1. LaF3(0001), top La atom (originally bonded to 9 F) carrying 2 I (the surface has 2 F fewer), 1.33 nm² cell: r2SCAN+rVV10 atomic charge of La from Bader analysis 2.31 e, sum of the Bader charges of the ligands -1.34 e, outward movement of the La atom 0.02 Å, shortest lanthanum–surface bond length 2.40 Å, number of unbroken bonds between the La atom and the surface 8